First-principles data

r2SCAN meta-GGA gives an O atom (bonded to 1 Ga and 2 Zn; 3.42 Å from the defect) at interstitial H (charge +1; as a hydroxyl; nearest metals In at 2.6 Å, Zn at 2.7 Å, In at 2.8 Å, Ga at 3.0 Å and In at 3.1 Å) in amorphous InGaZnO4 of low density (5.53 g/cm³) (remark: not checked against measurements; a learned potential made the glass; without the cell's charged background, about 0.2 eV higher per unit of positive charge; with the core hole its sign may differ) an initial-state O 1s core-level shift (CLS) from the mean O binding energy in the defect-free film of 0.35 eV and a defect-induced initial-state shift in the O 1s binding energy of the same atom of 0.00 eV.